| Compound | Case | Functional | Remark | E(+1/0) − EV, with EV of Si0.25Ge0.75 [eV] |
|---|---|---|---|---|
| Ge_2Si≡Ge• centre near the interface of SiO2 on relaxed Si0.25Ge0.75(001) | 0.5 Å into the Si0.25Ge0.75 from interface 2 | TASK | one site in one model; one charge is only metastable; the same calculation in HSE06 failed its lab check on Si and SiC | -0.70 |